First-principles data

[rVV10] Mo3SnS7Te [P3m1]: min. optical phonon freq. at Γ (imag. as negative) = 13.54 cm-1
[HSEsol] AgCu2 [P6_3/mmc]: min. optical phonon freq. at Γ (imag. as negative) = 47.95 cm-1
[SG4] TiW [P4/nmm]: min. optical phonon freq. at Γ (imag. as negative) = 127.5 cm-1
[rVV10] PtO2 [P-3m1], keeping the NiO2 lattice (remark: doubtful: it relaxed to a cell whose proportions differ from the given one's by over 8%): min. optical phonon freq. at Γ (imag. as negative) = 554.6 cm-1